{"compound": "O-Si⁴⁺-O pathway for silicon migration around site 32 in glassy SiO2 strained by +1.5% (model E, θ(Si-O-Si) = 120° and 133°)", "method": "r2SCAN (VASP, relaxed, arrangements: 3)", "net energy change on hopping [eV]": 0.530}
{"compound": "germanium migrating across the O–Si(IV)–O unit around site 30 in SiO2 glass (model A, 127° and 132° Si–O–Si bridges)", "method": "HSE06 (CP2K, on a learned potential's structure, spin orbit: False)", "net energy change on hopping [eV]": 1.42}